Simulation summary

Crystal; Space group; Case; Theory; Remark; Result
trigonal ZrSn2S2Se4; P3m1; -; vdW-DF; -; formation enthalpy -0.79 eV per atom
monoclinic MgCd5S4Te2; Cm; -; r²SCAN; -; formation enthalpy -0.82 eV per atom
Ta2RhAl3; P63/mmc; -; r²SCAN; -; bulk resistivity at room temperature 39.7 μΩ·cm
monoclinic MoCu2; C2/c; -; EAM (force field); -; lowest optical phonon frequency at Γ (imaginary shown as negative) 86.44 cm^-1
rhombohedral PbLa2SnO6; R3; -; HSE06; -; "D_calc 7.116 g/cc; mean NN distance 2.176 Å; length of lattice vector a 5.978 Å; unit cell dimension c 15.83 Å; mean bond length between the Pb site and its 6 nearest neighbours 2.599 Å"
orthorhombic LiAgGeO3; P212121; -; optPBE-vdW; -; volume 12.9 Å³/atom
rhombohedral GaAlN2; R-3m; under uniaxial strain of +2.4% in the [11-20] direction, other dimensions fixed; LDA; -; calculated band-gap energy 1.73 eV
hexagonal MgYAu2; P63/mmc; -; r²SCAN; -; density of states within about 0.2 eV of the Fermi energy 0.615 states/eV per atom
triclinic AlIn2GaS2Se4; P1; -; TASK; -; hole conductivity effective mass (directional harmonic mean) 1.346 m_0
TaCo2P2; P-3m1; -; PBEsol; -; "basal-plane ρλ 13.40 10⁻¹⁶ Ω m²; c-axis resistivity scaling figure of merit (ρ_0λ) 10.39 10⁻¹⁶ Ω m²; polycrystalline Poisson's ratio ν (Hill average) 0.309; polycrystalline longitudinal elastic wave velocity v_l 6.250 km/s; polycrystalline shear wave velocity 3.283 km/s; Debye temperature (elastic) 467.0 K"
rhombohedral BeMg3S2Se2; R3m; -; PBEsol; -; compression modulus 58 GPa
trigonal InAl3N2P2; P3m1; -; PET-OMat-S (machine-learned potential); -; compression modulus 96 GPa
orthorhombic BaSrO4; Cmmm; -; r²SCAN; doubtful: two programs disagree under PBEsol; ε(0) 18.5
half-Heusler TiIrSb; F-43m; -; HSE06; -; lowest optical phonon frequency at Γ (imaginary shown as negative) 199.7 cm^-1
tetragonal CoPd7; I4/mmm; -; PBEsol; without LO-TO splitting; highest optical phonon frequency at Γ 231 cm^-1
monoclinic Pt6CdAg3; Pm; ε_biax = +0.75% in the (010) plane; HSE12s; -; "density of states within about 0.2 eV of the Fermi energy 0.415 states/eV per atom; strain energy 1.705 meV/atom; average in-plane stress (tensile positive) 2.408 GPa"
triclinic YAlIn2F8; P-1; -; r2SCAN+rVV10; doubtful; hole conductivity effective mass (directional harmonic mean) 0.987 m_0
rhombohedral Al5AsSb4; R3m; -; HSE06; -; lowest optical phonon frequency at Γ (imaginary shown as negative) 41.22 cm^-1
orthorhombic NbTiC2; Pmmn; -; PBEsol; -; bulk resistivity at room temperature 17.9 μΩ·cm
cubic NbCoCu4; F-43m; -; SevenNet-0 (machine-learned potential); without LO-TO splitting; highest optical phonon frequency at Γ 369 cm^-1
Ag3PdCu2Sn2; Amm2; -; TM; -; formation enthalpy -0.12 eV per atom
rhombohedral WAl5; R32; under uniaxial strain of +3.6% in the [1-100] direction, other dimensions fixed; PET-MAD-S 1.6 (machine-learned potential); -; lowest optical phonon frequency at Γ (imaginary shown as negative) 136.9 cm^-1
monoclinic ScAgSSe; Cm; ε_biax = -1% in the (010) plane; optPBE-vdW; -; calculated direct gap E_g,dir 1.496 eV
SiSn; P63mc; -; r²SCAN; without LO-TO splitting; highest optical phonon frequency at Γ 351 cm^-1